Heusler ScCo2Sn, +3% biaxial (001) strain at constant perpendicular cell length by MS1 (remark: doubtful) => energy relative to the unstrained cell 18.45 meV/atom, mean in-plane stress, positive in tension 5.582 GPa
ordered In0.2Al0.8P0.6As0.4 [I-4m2, tetragonal] by mBEEF => mean electron effective mass 0.41 m_e